First-principles data

clean Rh(111), surface Rh atom (bonded to 9 Rh, and to Cl and Ti of the adsorbate; 0.1 Å above the adsorbate-free surface's top heavy atom; one of 2 alike) beside the adsorbed product of the step TiCl4 → TiCl3* + Cl*, coverage 1.01 per nm² by r²SCAN ΔSCF on r²SCAN+rVV10 geometries (remark: its lab check passed, but had no case like this; the product may have lower forms) => BE(Rh 3d5/2) relative to the Fermi edge with single-line experimental calibration 306.99 eV, Rh 3d5/2 relative binding energy (substrate line set to zero) -0.23 eV, Rh 3d5/2 CLS in the initial-state approximation, relative to the substrate peak -0.32 eV, screening component of the substrate-referenced rhodium 3d5/2 binding-energy shift 0.09 eV